Simulation summary

Within r²SCAN, α-WB is found to have a line resistivity at 8 nm linewidth and 300 K (square cross-section, r2SCAN) of 25.1 μΩ·cm.
Sc3MgAu4 (R-3m, rhombohedral) was studied in r²SCAN, where its crystal density equals 10.36 g/cm³, its decomposition energy ΔE_d (compound minus competing phases) equals -5 meV atom⁻¹ and its DOS at the Fermi level equals 0.47 per eV per atom.
Within HSE06+D3, Ho2O2Se (P-3m1, trigonal) is found to have a crystal density of 8.96 g/cm³ and a decomposition energy ΔE_d (compound minus competing phases) of -105 meV atom⁻¹.
AsSe2 (C2, monoclinic) was studied in r2SCAN+rVV10, where its bulk elastic modulus equals 19 GPa.